Calculated properties

Rb2AcYTe2S2 (P2/m)
functional: DFT (PBEsol)
heat of formation: -1.61 eV/atom

TiAu3 (Pm-3m, no. 221)
functional: DFT-LDA
density of states within about 0.2 eV of the Fermi energy: 1.567 states/eV per atom
Fermi-surface average of vF: 2.079 10⁵ m/s
spin polarization P close to the Fermi level: 46.82 %
maximum site-projected spin moment: 1.027 μB

Ba2Cd3Ag (R-3m)
functional: SevenNet-l3i5 (machine-learned potential)
elastic stiffness c44: 10.62 GPa
Poisson's ratio (Hill): 0.362
longitudinal sound speed in the polycrystalline material: 2.345 km s⁻¹
polycrystalline transverse sound velocity: 1.090 km s⁻¹
elastic-constant Debye temperature TD: 116.9 K

Zr2PdAu (P4/mmm)
functional: DFT (PBEsol)
wavenumber of the lowest-lying optical phonon at the Brillouin zone centre (negative if imaginary): 70.26 cm⁻¹
300 K lattice-scattering resistivity in the basal plane: 21.64 uOhm cm
e-ph resistivity at room temperature (I ∥ c): 20.98 uOhm cm
λ: 0.812
electron mean free path (EMFP) at room temperature: 3.452 nm

MgCdZn2TeSe3 (Cm, no. 8), +1.5% shear strain between [010] and [001]
functional: HSE06 hybrid DFT
theoretical band-gap energy: 2.16 eV

SrAg2Ga (R-3m)
functional: HISS
remark: without LO-TO splitting
highest optical phonon frequency at Γ: 167 cm⁻¹

Ti3Se (Cmcm, no. 63)
functional: HSE06 hybrid DFT
theoretical band-gap energy: 0.00 eV

AgCuGa2Te2S2 (C2, no. 5)
functional: DFT (PBEsol)
B0: 63 GPa